Simulation summary

Compound	System	Functional	Remark	Result
amorphous InGaZnO4 with 6.9 OH per nm²	surface Zn atom (bonded to 3 O, and to Cl of the adsorbate; 0.6 Å below the adsorbate-free surface's top heavy atom) beside intact adsorbed ZnCl2, coverage 0.86 per nm²	r2SCAN on r2SCAN+rVV10 geometries	one small patch, and a learned potential made the glass; the surface is metastable, as it has a lower form; a bond of the surface opens	Bader charge of Zn (ground state) 1.31 e; Bader charge of Zn (with the core hole, counting its charge) 1.91 e
hydroxylated wurtzite ZnO(0001), with 5.6 bridging OH per nm²	surface Zn atom (bonded to 4 O; 1.3 Å below the adsorbate-free surface's top heavy atom; one of 2 alike) beside reacted HF (split into F (on Zn) and H (on O)), coverage 0.92 per nm²	r2SCAN on r2SCAN+rVV10 geometries	the slab has an unscreened polarization field; other products may be lower	Bader charge of Zn (ground state) 1.30 e; Bader charge of Zn (with the core hole, counting its charge) 1.86 e; range of the initial-state Zn 2p3/2 shifts over the like atoms (highest less lowest) 0.07 eV